{"compound": "hexagonal MnCoGe", "space_group": "P63/mmc", "system": "Pd substituting for Co, 1 in 12", "method": "DFT-PBEsol", "substitution energy [eV]": 0.21}
{"compound": "monoclinic KAs₂", "space_group": "C2/m", "system": "Cs substituting for K, 1 in 12", "method": "DFT-HSE06", "remark": "doubtful: it includes the strain energy of another functional's geometry", "substitution energy [eV]": 0.08}